Calculated properties

The (001) surface of CaCuO2 (Cmcm) (7.7 Å film) was studied in HSE12s (remark: doubtful: this k-mesh is coarse for a metal), where its electron affinity χ equals 3.69 eV. Within HSE06, $\mathrm{Ga_{Si}}$ in a sheet of silicon(IV) sulfide (4.17% Ga substitution) is found to have an electron affinity χ of 6.79 eV. The (010) surface plane of In$_{3}$BAs$_{2}$Sb$_{2}$ (Cm, no. 8) (10.5 Å thick) was studied in HISS+SOC, where its electron affinity χ equals 3.86 eV. A sheet of Al$_{2}$S$_{2}$Se (C2/m, no. 12) (thickness of 2 layers) was studied in LDA, where its electron affinity χ equals 4.00 eV. Within r2SCAN, the (10-10) surface plane of baria (P6$_{3}$/mmc, no. 194) (7.8 Å thick) is found to have an electron affinity χ of 0.83 eV. When BaO (Fm-3m) is measured, the electron affinity is 0.6 eV (approximate, oxide cathode, photoemission and absorption thresholds). The (001) surface plane of BaTeSe$_{2}$ (C2/c, no. 15) (3.6 Å thick) was studied in MGGAC, where its electron affinity χ equals 3.16 eV. Within mBEEF, the (100) surface plane of Rb$_{2}$AgPS$_{4}$ (P-1, no. 2) (11.5 Å thick) is found to have an electron affinity χ of 1.54 eV. Within r2SCAN+rVV10, a sheet of KSnFI2 (P21/m) (1 layer) is found to have an electron affinity χ of 2.63 eV. The (110) surface plane of SrPSe$_{3}$ (P2$_{1}$/c, no. 14) (9.2 Å thick) was studied in vdW-DF3-opt1, where its electron affinity χ equals 4.86 eV. Within PBEsol+D3(BJ), the (110) surface plane of cadmium germanium nitride (I-42d, no. 122) (6.9 Å thick) is found to have an electron affinity χ of 4.57 eV. The (010) surface plane of Sn$_{6}$S$_{2}$SeTe$_{3}$ (C2/m, no. 12) (12.9 Å thick) was studied in HSE06, where its electron affinity χ equals 3.67 eV. Within PBEsol+SOC, the (11-20) surface plane of hexagonal gadolinium sesquioxide (5.6 Å thick) is found to have an electron affinity χ of 1.87 eV. In experiments on Gd2O3 (Ia-3), the electron affinity is 2.5 eV.